Simulation summary

the gas-phase reaction Ge(OEt)4 + H2O → Ge(OH)(OEt)3 + EtOH by transition-state theory on r²SCAN-D4//PBE0-D3(BJ) (remark: not checked against measurements; the barrier from the reactants' complex may be much higher) -> log10 of the rate per molecule in s⁻¹ under 100 Pa of the co-reactant (200 °C) -2.7, log10 of the rate per molecule in s⁻¹ under 100 Pa of the co-reactant (300 °C) -1.9, log10 of the rate per molecule in s⁻¹ under 100 Pa of the co-reactant (400 °C) -1.3
gas-phase reaction LaCp3 + HF → LaCp2F + CpH by transition-state theory on ωB97M-V//PBE0-D3(BJ) (remark: not checked against measurements; the saddle lies below the separated products; the reactants first form a complex; the barrier from the reactants' complex may be much higher) -> log10 of the rate per molecule in s⁻¹ under 100 Pa of the co-reactant (200 °C) 5.1, log10 of the rate per molecule in s⁻¹ under 100 Pa of the co-reactant (300 °C) 4.8, log10 of the rate per molecule in s⁻¹ under 100 Pa of the co-reactant (400 °C) 4.6
the gas-phase reaction SiH2(NHtBu)2 + NH3 → SiH2(NH2)(NHtBu) + tBuNH2 by transition-state theory on PBE0-D3(BJ) (remark: not checked against measurements; the barrier from the reactants' complex may be much higher) -> log10 of the rate per molecule in s⁻¹ under 100 Pa of the co-reactant (200 °C) -9.5, log10 of the rate per molecule in s⁻¹ under 100 Pa of the co-reactant (300 °C) -7.5, log10 of the rate per molecule in s⁻¹ under 100 Pa of the co-reactant (400 °C) -6.1
gas-phase reaction Y(MeCp)3 + NH3 → Y(MeCp)2(NH2) + MeCpH by transition-state theory on PBE0-D3(BJ) (remark: not checked against measurements; the saddle lies below the separated products; the barrier from the reactants' complex may be much higher) -> log10 of the rate per molecule in s⁻¹ under 100 Pa of the co-reactant (200 °C) -2.7, log10 of the rate per molecule in s⁻¹ under 100 Pa of the co-reactant (300 °C) -1.7, log10 of the rate per molecule in s⁻¹ under 100 Pa of the co-reactant (400 °C) -1.0
gas-phase reaction TaEt5 + HF → TaEt4F + C2H6 by transition-state theory on ωB97M-V//PBE0-D3(BJ) (remark: not checked against measurements; the reactants first form a complex; the barrier from the reactants' complex may be much higher) -> log10 of the rate per molecule in s⁻¹ under 100 Pa of the co-reactant (200 °C) 3.2, log10 of the rate per molecule in s⁻¹ under 100 Pa of the co-reactant (300 °C) 3.0, log10 of the rate per molecule in s⁻¹ under 100 Pa of the co-reactant (400 °C) 2.9
gas-phase reaction SbMe3 + NH3 → SbMe2(NH2) + CH4 by transition-state theory on ωB97M(2)//PBE0-D3(BJ) (remark: not checked against measurements; the barrier from the reactants' complex may be much higher) -> log10 of the rate per molecule in s⁻¹ under 100 Pa of the co-reactant (200 °C) -19.1, log10 of the rate per molecule in s⁻¹ under 100 Pa of the co-reactant (300 °C) -15.2, log10 of the rate per molecule in s⁻¹ under 100 Pa of the co-reactant (400 °C) -12.4
the gas-phase reaction AsH3 + HF → AsH2F + H2 by transition-state theory on ωB97M(2)//PBE0-D3(BJ) (remark: not checked against measurements; the barrier from the reactants' complex may be much higher) -> log10 of the rate per molecule in s⁻¹ under 100 Pa of the co-reactant (200 °C) -21.5, log10 of the rate per molecule in s⁻¹ under 100 Pa of the co-reactant (300 °C) -17.0, log10 of the rate per molecule in s⁻¹ under 100 Pa of the co-reactant (400 °C) -13.9
gas-phase reaction Fe(hfac)3 + H2O → Fe(OH)(hfac)2 + Hhfac, hfac: hexafluoroacetylacetonato by transition-state theory on ωB97M-V//PBE0-D3(BJ) (remark: not checked against measurements; the saddle lies below the separated products; a ground state's spin is unsure; the barrier from the reactants' complex may be much higher) -> log10 of the rate per molecule in s⁻¹ under 100 Pa of the co-reactant (200 °C) -5.3, log10 of the rate per molecule in s⁻¹ under 100 Pa of the co-reactant (300 °C) -3.9, log10 of the rate per molecule in s⁻¹ under 100 Pa of the co-reactant (400 °C) -3.0